According to PBEsol, a (001) film of HfSi2 (about 9 Å thick, with Zr for the outermost Hf) has a nearest-neighbor distance averaged over all atoms of 2.521 Å, a vertical distance between the top and bottom atoms of 7.504 Å and a substituent–host nearest-neighbor distance in the film of 2.644 Å. According to PBE, an InS(010) slab (Pnnm) (21.4 Å film) has a nearest-neighbor distance averaged over all atoms of 2.561 Å, a slab thickness between the outermost nuclei of 18.61 Å and a minimum atomic pair distance r_min of 2.541 Å. At the PBEsol level, a MnSi4V(100) slab (C2/m) (15.1 Å film) (remark: doubtful) shows a nearest-neighbor distance averaged over all atoms of 2.438 Å, a slab thickness between the outermost nuclei of 13.92 Å and a minimum atomic pair distance r_min of 2.330 Å. At the PBEsol level, the (100) surface of CoCu4 (C2/m) (14.6 Å film) shows a nearest-neighbor distance averaged over all atoms of 2.462 Å, a slab thickness between the outermost nuclei of 13.66 Å and a minimum atomic pair distance r_min of 2.441 Å. According to r²SCAN, an AgInS2(010) slab (Pna21) (4.1 Å film) has a nearest-neighbor distance averaged over all atoms of 2.406 Å, a slab thickness between the outermost nuclei of 3.078 Å and a minimum atomic pair distance r_min of 2.385 Å. According to PBE, an AuBr3Rb(010) slab (C2/m) (11.2 Å film) has a nearest-neighbor distance averaged over all atoms of 2.684 Å, a slab thickness between the outermost nuclei of 10.98 Å and a minimum atomic pair distance r_min of 2.448 Å. At the PBEsol level, a PtSi2Zr(100) slab (Pmn21) (6.1 Å film) shows a nearest-neighbor distance averaged over all atoms of 2.536 Å, a slab thickness between the outermost nuclei of 4.318 Å and a minimum atomic pair distance r_min of 2.442 Å. According to PBE, a hexagonal GaP(11-20) slab (5.8 Å film) has a nearest-neighbor distance averaged over all atoms of 2.351 Å, a slab thickness between the outermost nuclei of 4.255 Å and a minimum atomic pair distance r_min of 2.323 Å. At the LDA level, a GeS4Zn2(101) slab (I-42m) (9.3 Å film) shows a nearest-neighbor distance averaged over all atoms of 2.210 Å, a slab thickness between the outermost nuclei of 8.290 Å and a minimum atomic pair distance r_min of 2.159 Å. At the PBE level, an α-PbO2-type O2Sn(010) slab (8.7 Å film) shows a nearest-neighbor distance averaged over all atoms of 2.023 Å, a slab thickness between the outermost nuclei of 7.605 Å and a minimum atomic pair distance r_min of 1.997 Å. At the PBE level, a ClV2(001) slab (C222) (17.2 Å film) shows a nearest-neighbor distance averaged over all atoms of 2.396 Å, a slab thickness between the outermost nuclei of 15.31 Å and a minimum atomic pair distance r_min of 2.380 Å. According to PBEsol, the (100) surface of CrNbO4 (I-4m2) (7.7 Å film) has a nearest-neighbor distance averaged over all atoms of 1.896 Å, a slab thickness between the outermost nuclei of 6.318 Å and a minimum atomic pair distance r_min of 1.811 Å.